compound, space group, system, theory, remark, result, observed
PtCo5Al6, Cmmm, -, DFT (LDA), doubtful: it includes the strain energy of another functional's geometry, formation energy from the elements -0.7 eV per atom, -
Y2GaSnGe, P2_1/m, "Li_{Ga} center, 1 in 6", r²SCAN+SOC, doubtful: it includes the strain energy of another functional's geometry, energy of substitution 0.8 eV, -
ScZr8, I4/mmm, "(001) surface, 6.6 Å film", DFT-r2SCAN, -, workfunction 3.6 eV, -
TaCu2Al, P4/mmm, "(110) surface, 8.1 Å film", optB88-vdW, -, workfunction 4.3 eV, -
ordered AgCl0.75Br0.25, I-42m, "Te_{Cl} center (site 2 of 2), 1 in 12", DFT-HSE06, "doubtful: the k-mesh, or the interpolation on it, may be too coarse", energy of substitution 2.0 eV, -
NbCoGe, F-43m, "(110) surface, 18.0 Å film", DFT-PBEsol, -, ionization potential 4.3 eV, -
IrPt2S6, C2/m, "two-dimensional (2D) nanosheet, 1 layer", HSE06+D3(BJ), doubtful: it includes the strain energy of another functional's geometry, formation energy from the elements -0.3 eV per atom, -
MgLa2SnO6, R-3, "(11-20) surface, 11.4 Å film", DFT-HSE06, -, theoretical minimum direct band gap 4.336 eV, -
Cu2HgSiSe4, Pmn21, "Te substituting for Hg, 1 in 4", PET-OMat-S+D3(BJ) (machine-learned potential), -, energy of substitution 1.4 eV, -
Hf2SnSe6, -, "neutral Se_{Sn} center in a sheet, 36-atom cell", HSEsol, -, ionization potential 6.6 eV, -
TiV2MoSi2, Pm, -, DFT-HSE06, -, "near-Fermi-level density of states (DOS, window half-width ≈ 0.4 eV) 0.465 states/eV per atom", -
ordered YIr2Ge0.5Si1.5, P-4m2, -, DFT-r2SCAN, -, "near-Fermi-level density of states (DOS, window half-width ≈ 0.4 eV) 0.434 states/eV per atom", -
TiCo3Al2, P4/mmm, "(110) surface, 8.2 Å film", DFT-PBEsol, -, surface formation energy 2.1 J/m², -
HfZrSnSe6, -, "Pt_{Zr} center in a sheet, 1 in 4", DFT-PBEsol, -, energy of substitution 2.8 eV, -
Ba3CaMg, Cmcm, "(001) surface, 12.5 Å film", DFT-r2SCAN, -, surface formation energy 0.4 J/m², -
ordered HgSe0.5Te0.5, P-4m2, -, DFT-HSE06, -, theoretical HOMO-LUMO energy gap ΔEHL 0.000 eV, -
C54 titanium disilicide, Fddd, "Mg_{Si} center, 1 in 24", DFT-r2SCAN, -, lattice parameter a 4.809 Å; lattice parameter b 8.255 Å; lattice parameter c 8.576 Å; mean distance between the dopant and its 10 nearest neighbours 2.729 Å; relative variation of the volume per atom 1.657 %, -
CsFe2Se3, Cmcm, "(110) surface, 7.4 Å film", SevenNet-l3i5 (machine-learned potential), -, surface formation energy 0.1 J/m², -
ordered ZnS0.5Te0.5, P3m1, -, PBE0-1/3, -, theoretical width of the largest electronic gap close to EF 2.487 eV; theoretical HOMO-LUMO energy gap ΔEHL 2.487 eV, ZnS0.5Te0.5 (alloy): band gap = 2.36 eV
MnAlSi, I4mm, -, DFT-HSE06, -, theoretical energy band gap 2.0 eV, -
In3PAs2, P6_3mc, -, TPSS, -, theoretical HOMO-LUMO energy gap ΔEHL 0.077 eV, -
LiBaBi, P6_3/mmc, -, sX-LDA, -, theoretical energy band gap 0.8 eV, -
FeSi-type PdAl, -, "(110) surface, 6.9 Å film", DFT-r2SCAN, -, surface formation energy 1.8 J/m², -
Pt2Cu2Al, R-3m, "neutral Cu vacancy, 35-atom cell", DFT-PBEsol, -, "near-Fermi-level density of states (DOS, window half-width ≈ 0.4 eV) 0.615 states/eV per atom", -